DFT results

Q: What does HSE06 give for SrPbF₆ (strontium hexafluoroplumbate) in R3̄?
A: The calculated bandgap energy is 6.0 eV.

Task: estimate the r²SCAN result for Ir₁₃Mn₃ in Amm2 (remark: not the ground state).
Answer: V/N 14 Å^3/atom

Task: estimate the PBEsol result for SrCaCr2O8 in I-4m2.
Answer: polycrystalline shear modulus in the Voigt-Reuss-Hill approximation 24.35 GPa, modulus of elasticity (Hill average) 65.40 GPa, second-order elastic constant C11 128.0 GPa, second-order elastic constant C12 19.01 GPa and second-order elastic constant C13 41.79 GPa

Q: What does SCAN+rVV10 give for Mg2HfZrSb4 in P2/m (remark: doubtful: it includes the strain energy of another functional's geometry)?
A: The formation energy per atom is -0.4 eV atom⁻¹.